HfZrCrN3 (space group Imm2), at 6 GPa by PBEsol (remark: doubtful) => density of states N(E) averaged over approximately EF ± 0.2 eV 0.412 states/eV per atom
La-Al-Zn compound LaAl2Zn2 (space group P-3m1) by SevenNet-l3i5 (machine-learned potential) => wavenumber of the lowest-lying optical phonon at the Brillouin zone centre (negative if imaginary) 73.67 1/cm
GaSBr (space group Pmmn), -3.6% uniaxial strain along [010] by PBE+D3(BJ) (remark: doubtful) => ⟨ε∞⟩ 6.357, direction-averaged n(0) 2.521
ordered Ge0.75Si0.25 (space group P3m1), +2.4% biaxial strain in the (0001) plane, other dimensions held by MACE-MPA-0 (machine-learned potential) => wavenumber of the lowest-lying optical phonon at the Brillouin zone centre (negative if imaginary) 61.96 1/cm
copper zinc sulfide CuZnS2 (space group Pmc21) by PET-OMAD-S (machine-learned potential) => average volume per atom 18.0 Å³/atom
Li2Ag (space group P6/mmm) by PET-OMat-S (machine-learned potential) (remark: without LO-TO splitting) => ω_max(Γ) 403 1/cm
ordered Sn0.5Ge0.5 (space group P63mc), +2.4% uniaxial strain along [0001], other dimensions held by LDA (remark: without LO-TO splitting) => ω_max(Γ) 236 1/cm
Cu-In-Al compound CuInAl (space group Amm2), +1% uniaxial strain along [100] by CHGNet 0.3.0 (machine-learned potential) (remark: doubtful: it relaxed to a cell whose proportions differ from the given one's by over 8%) => strain energy 0.144 meV per atom, tension-positive uniaxial stress 0.260 GPa